Calculated properties

At the HSE06 + spin-orbit coupling level, n-type conduction in AgSnVO$_5$ [C2/c, No. 15] shows a Seebeck coefficient at 300 K (doping 1e+18 per cm³) of -517 μV/K, a Seebeck coefficient at 300 K (doping 1e+19 per cm³) of -320 μV/K, a Seebeck coefficient at 300 K (doping 1e+20 per cm³) of -141 μV/K and a Seebeck coefficient at 300 K (doping 1e+21 per cm³) of -37 μV/K.
According to HSE06 + spin-orbit coupling, n-type conduction in SrInAs [Pnma, No. 62] has a Seebeck coefficient at 300 K (doping 1e+18 per cm³) of -6 μV/K, a Seebeck coefficient at 300 K (doping 1e+19 per cm³) of -7 μV/K, a Seebeck coefficient at 300 K (doping 1e+20 per cm³) of -12 μV/K and a Seebeck coefficient at 300 K (doping 1e+21 per cm³) of -24 μV/K.